LDA predicts that Ba1 Ir1 La2 in R3m has an average volume per atom of 36.5 A^3/atom.